Calculated properties

gaseous Au(C2H4), name: (ethylene)gold / binary-encounter-Bethe (BEB) theory on G0W0 levels//ωB97X-D3(BJ) (remark: not checked against measurements) / electron-impact total ionization cross section (TICS) at 50 eV: 12.8 Å² / electron-impact total ionization cross section (TICS) at 70 eV: 13.3 Å² / electron-impact total ionization cross section (TICS) at 100 eV: 12.9 Å² / electron-impact total ionization cross section (TICS) at 200 eV: 10.3 Å² / electron-impact total ionization cross section (TICS) at 500 eV: 6.08 Å² / electron-impact total ionization cross section (TICS) at 1000 eV: 3.70 Å²
gaseous SiH(NH2)2, name: diamidohydridosilicon / binary-encounter-Bethe (BEB) theory on G0W0 levels//ωB97X-D3(BJ) (remark: not checked against measurements) / electron-impact total ionization cross section (TICS) at 50 eV: 9.34 Å² / electron-impact total ionization cross section (TICS) at 70 eV: 9.68 Å² / electron-impact total ionization cross section (TICS) at 100 eV: 9.27 Å² / electron-impact total ionization cross section (TICS) at 200 eV: 7.21 Å² / electron-impact total ionization cross section (TICS) at 500 eV: 4.16 Å² / electron-impact total ionization cross section (TICS) at 1000 eV: 2.50 Å²
gaseous VMe4, name: tetramethylvanadium / binary-encounter-Bethe (BEB) theory on G0W0 levels//ωB97X-D3(BJ) (remark: not checked against measurements) / electron-impact total ionization cross section (TICS) at 50 eV: 17.3 Å² / electron-impact total ionization cross section (TICS) at 70 eV: 18.1 Å² / electron-impact total ionization cross section (TICS) at 100 eV: 17.6 Å² / electron-impact total ionization cross section (TICS) at 200 eV: 13.9 Å² / electron-impact total ionization cross section (TICS) at 500 eV: 8.14 Å² / electron-impact total ionization cross section (TICS) at 1000 eV: 4.94 Å²
gaseous Ru(CO)4(NH3), name: amminetetracarbonylruthenium / binary-encounter-Bethe (BEB) theory on G0W0 levels//ωB97X-D3(BJ) (remark: not checked against measurements) / electron-impact total ionization cross section (TICS) at 50 eV: 19.9 Å² / electron-impact total ionization cross section (TICS) at 70 eV: 21.7 Å² / electron-impact total ionization cross section (TICS) at 100 eV: 21.8 Å² / electron-impact total ionization cross section (TICS) at 200 eV: 18.2 Å² / electron-impact total ionization cross section (TICS) at 500 eV: 11.2 Å² / electron-impact total ionization cross section (TICS) at 1000 eV: 6.90 Å²
gaseous IrCp(PMe3), name: (cyclopentadienyl)(trimethylphosphine)iridium / binary-encounter-Bethe (BEB) theory on G0W0 levels//ωB97X-D3(BJ) (remark: not checked against measurements) / electron-impact total ionization cross section (TICS) at 50 eV: 35.2 Å² / electron-impact total ionization cross section (TICS) at 70 eV: 36.1 Å² / electron-impact total ionization cross section (TICS) at 100 eV: 34.4 Å² / electron-impact total ionization cross section (TICS) at 200 eV: 26.6 Å² / electron-impact total ionization cross section (TICS) at 500 eV: 15.3 Å² / electron-impact total ionization cross section (TICS) at 1000 eV: 9.21 Å²
gaseous Mo(CO)2(N2), name: dicarbonyl(dinitrogen)molybdenum / binary-encounter-Bethe (BEB) theory on G0W0 levels//ωB97X-D3(BJ) (remark: not checked against measurements) / electron-impact total ionization cross section (TICS) at 50 eV: 15.5 Å² / electron-impact total ionization cross section (TICS) at 70 eV: 16.6 Å² / electron-impact total ionization cross section (TICS) at 100 eV: 16.4 Å² / electron-impact total ionization cross section (TICS) at 200 eV: 13.4 Å² / electron-impact total ionization cross section (TICS) at 500 eV: 8.12 Å² / electron-impact total ionization cross section (TICS) at 1000 eV: 4.98 Å²
gaseous ZrCl2(NEt2), name: dichloro(diethylamido)zirconium / binary-encounter-Bethe (BEB) theory on G0W0 levels//ωB97X-D3(BJ) (remark: not checked against measurements) / electron-impact total ionization cross section (TICS) at 50 eV: 24.8 Å² / electron-impact total ionization cross section (TICS) at 70 eV: 25.9 Å² / electron-impact total ionization cross section (TICS) at 100 eV: 25.0 Å² / electron-impact total ionization cross section (TICS) at 200 eV: 19.5 Å² / electron-impact total ionization cross section (TICS) at 500 eV: 11.3 Å² / electron-impact total ionization cross section (TICS) at 1000 eV: 6.79 Å²
gaseous V(NEtMe)2, name: bis(ethylmethylamido)vanadium / binary-encounter-Bethe (BEB) theory on G0W0 levels//ωB97X-D3(BJ) (remark: not checked against measurements) / electron-impact total ionization cross section (TICS) at 50 eV: 27.5 Å² / electron-impact total ionization cross section (TICS) at 70 eV: 28.9 Å² / electron-impact total ionization cross section (TICS) at 100 eV: 28.1 Å² / electron-impact total ionization cross section (TICS) at 200 eV: 22.4 Å² / electron-impact total ionization cross section (TICS) at 500 eV: 13.2 Å² / electron-impact total ionization cross section (TICS) at 1000 eV: 8.01 Å²
gaseous Ru(dmpd)2, name: bis(2,4-dimethylpentadienyl)ruthenium / binary-encounter-Bethe (BEB) theory on G0W0 levels//ωB97X-D3(BJ) (remark: not checked against measurements) / electron-impact total ionization cross section (TICS) at 50 eV: 44.7 Å² / electron-impact total ionization cross section (TICS) at 70 eV: 46.6 Å² / electron-impact total ionization cross section (TICS) at 100 eV: 44.9 Å² / electron-impact total ionization cross section (TICS) at 200 eV: 35.1 Å² / electron-impact total ionization cross section (TICS) at 500 eV: 20.4 Å² / electron-impact total ionization cross section (TICS) at 1000 eV: 12.3 Å²
gaseous Ta(NEtMe)3, name: tris(ethylmethylamido)tantalum / binary-encounter-Bethe (BEB) theory on G0W0 levels//ωB97X-D3(BJ) (remark: not checked against measurements) / electron-impact total ionization cross section (TICS) at 50 eV: 41.6 Å² / electron-impact total ionization cross section (TICS) at 70 eV: 43.0 Å² / electron-impact total ionization cross section (TICS) at 100 eV: 41.2 Å² / electron-impact total ionization cross section (TICS) at 200 eV: 32.1 Å² / electron-impact total ionization cross section (TICS) at 500 eV: 18.6 Å² / electron-impact total ionization cross section (TICS) at 1000 eV: 11.2 Å²
gaseous SiH2(NHtBu), name: (tert-butylamido)dihydridosilicon / binary-encounter-Bethe (BEB) theory on G0W0 levels//ωB97X-D3(BJ) (remark: not checked against measurements) / electron-impact total ionization cross section (TICS) at 50 eV: 17.7 Å² / electron-impact total ionization cross section (TICS) at 70 eV: 18.5 Å² / electron-impact total ionization cross section (TICS) at 100 eV: 17.8 Å² / electron-impact total ionization cross section (TICS) at 200 eV: 13.8 Å² / electron-impact total ionization cross section (TICS) at 500 eV: 7.94 Å² / electron-impact total ionization cross section (TICS) at 1000 eV: 4.78 Å²
gaseous Ge(hmds)2, name: bis(bis(trimethylsilyl)amido)germanium / binary-encounter-Bethe (BEB) theory on Hartree-Fock orbitals with an ωB97M-V threshold (remark: not checked against measurements) / electron-impact total ionization cross section (TICS) at 50 eV: 50.5 Å² / electron-impact total ionization cross section (TICS) at 70 eV: 53.2 Å² / electron-impact total ionization cross section (TICS) at 100 eV: 51.3 Å² / electron-impact total ionization cross section (TICS) at 200 eV: 40.0 Å² / electron-impact total ionization cross section (TICS) at 500 eV: 23.1 Å² / electron-impact total ionization cross section (TICS) at 1000 eV: 13.9 Å²
gaseous GaMe(nPr), name: methyl(propyl)gallium / binary-encounter-Bethe (BEB) theory on G0W0 levels//ωB97X-D3(BJ) (remark: not checked against measurements) / electron-impact total ionization cross section (TICS) at 50 eV: 15.3 Å² / electron-impact total ionization cross section (TICS) at 70 eV: 16.0 Å² / electron-impact total ionization cross section (TICS) at 100 eV: 15.4 Å² / electron-impact total ionization cross section (TICS) at 200 eV: 12.2 Å² / electron-impact total ionization cross section (TICS) at 500 eV: 7.31 Å² / electron-impact total ionization cross section (TICS) at 1000 eV: 4.52 Å²
gaseous Fe(chd)(CO)3, name: tricarbonyl(1,3-cyclohexadiene)iron / binary-encounter-Bethe (BEB) theory on G0W0 levels//ωB97X-D3(BJ) (remark: not checked against measurements) / electron-impact total ionization cross section (TICS) at 50 eV: 25.5 Å² / electron-impact total ionization cross section (TICS) at 70 eV: 27.8 Å² / electron-impact total ionization cross section (TICS) at 100 eV: 27.9 Å² / electron-impact total ionization cross section (TICS) at 200 eV: 23.4 Å² / electron-impact total ionization cross section (TICS) at 500 eV: 14.4 Å² / electron-impact total ionization cross section (TICS) at 1000 eV: 8.92 Å²